First-principles data

r²SCAN+rVV10 predicts that acetone adsorbed on bare Ir(111) (coverage 0.98 per nm², intact) has a shortest bond from adsorbate O to surface Ir of 2.13 Å, a largest change in C-C bond length on adsorption of -0.030 Å, a largest change in C-O bond length on adsorption of 0.027 Å and a largest change in C-H bond length on adsorption of 0.013 Å.